Calculated properties

r2SCAN on HSE06 geometries predicts that a complex of a substitutional B impurity at the Si site and a substitutional N impurity at the O site (B_Si–N_O) in α-quartz silica (space group P3₂21, trigonal) (charge +1, spin 1/2, about C1 symmetry, nucleus: O with 2 Si at 1.60 to 1.64 Å, 2.88 Å from the atom with the most spin) has a ¹⁷O nuclear quadrupole coupling e²Qq/h of -5.68 MHz and a Voronoi spin population of the atom of 0.008 electrons.